Calculated properties

non-crystalline Fe0.63Ni0.23Hf0.14
functional: r²SCAN
remark: a learned potential made the glass; this method failed its lab check
lattice thermal conductivity κ_L at 300 K: 0.69 W/(m·K)

non-crystalline Co0.69Nb0.17Si0.14
functional: r²SCAN
remark: a learned potential made the glass; this method failed its lab check
lattice thermal conductivity κ_L at 300 K: 0.84 W/(m·K)

amorphous Fe56Co24B20
functional: r²SCAN
remark: a learned potential made the glass; this method failed its lab check
lattice thermal conductivity κ_L at 300 K: 0.96 W/(m·K)

non-crystalline Fe0.69B0.17Co0.14
functional: r²SCAN
remark: a learned potential made the glass; this method failed its lab check
lattice thermal conductivity κ_L at 300 K: 0.95 W/(m·K)